Computed values

ZrPt2 [Immm, #71] / SevenNet-0 (machine-learned potential) / min. optical phonon freq. at Γ (imag. as negative): 84.04 cm⁻¹
ReFe2Si3 [Cmmm, #65], using the MnFe2Si3 cell parameters / HSE06 / calculated bandgap energy: 0.00 eV
HfZrO4 [P-4m2], +2.4% biaxial strain in the (001) plane, other dimensions held / GW (G0W0 from PBE) / calculated bandgap energy: 5.41 eV
Ba3As2O8 [R-3m, #166] / rSCAN / mh* (harmonic average over directions): 2.309 mₑ
ScIn2YN4 [Pmm2, #25], using the ScGa2YN4 cell parameters / WC / calculated minimum direct band gap: 1.962 eV
ZrPo [P63/mmc] / HSE06 (remark: without LO-TO splitting) / highest optical phonon frequency at Γ: 186 cm⁻¹
PbZn4S4Te [Imm2, #44] / PBEsol / calculated minimum direct band gap: 0.487 eV
Ca3SbBrCl2 [P4/mmm, #123] / r2SCAN / θD from elastic constants: 288.9 K
FeAgCu2 [I-4m2] / MACE-MPA-0 (machine-learned potential) / atomic volume: 13.7 A^3/atom
strontium nickelate (SrNiO3) [P6_3mc, #186] / HSEsol / calculated minimum direct band gap: 3.062 eV
MnFePdNi [P2/m, #10] / WC (remark: not the ground state) / D(E) averaged from about 0.2 eV below to about 0.2 eV above EF: 0.861 states/eV per atom / average Fermi velocity: 3.172 10⁵ m/s / electron spin polarization in an energy window around EF: -43.76 % / largest local spin magnetic moment μ_spin: 3.322 Bohr magnetons
Mn4GaGe3 [R3, #146], +2.4% (10-10) biaxial strain / MACE-MPA-0 (machine-learned potential) / atomic volume: 14.1 A^3/atom
CrPt2Cd [P4/mmm, #123], -1.2% uniaxial deformation along [110] / r2SCAN / net spin moment: 0.00 Bohr magnetons per atom
GeAsS3 [C2/m, #12], using the SiAsS3 cell parameters / LDA / electron band mass: 0.42 mₑ
Cs3VTe4 [I-43m, #217] / LDA / formation energy per atom: -0.72 eV atom⁻¹
MgAg2ZrSe4 [I-4] / AM05 / mh* (harmonic average over directions): 1.091 mₑ